r2SCAN+rVV10 predicts that cluster of 3 Ag atoms on Ru(0001) (unreacted with the surface) (remark: this method missed its lab check; the program warned about an electronic state; the heaped form may be barely stable, or a saddle) has an energy of the heaped or upright form less the flat-lying form of 1.46 eV.
PBEsol predicts that a 6-atom Ta cluster on bare TiN(111), ending in Ti (unreacted with the surface) (remark: the same calculation in r2SCAN+rVV10 missed its lab check; a larger cell may hold a lower, longer shape; the slab's magnetism may be an artefact) has an energy of the heaped or upright form less the flat-lying form of -0.35 eV.
RPBE gives Ti_6 cluster on the clean Ta-terminated θ-TaN(0001) surface (unreacted with the surface) (remark: the same calculation in r2SCAN+rVV10 missed its lab check; a larger cell may hold a lower, longer shape) an energy of the heaped or upright form less the flat-lying form of 1.10 eV.
PBEsol gives a 3-atom W cluster on β-Si3N4(10-10) with 4.5 NH2 and 4.5 NH per nm² (unreacted with the surface) (remark: the same calculation in r2SCAN+rVV10 missed its lab check; may include a change of the surface itself; rests on an intact structure that is metastable against reacting with the surface; the flat form isn't level) an energy of the heaped or upright form less the flat-lying form of -0.72 eV.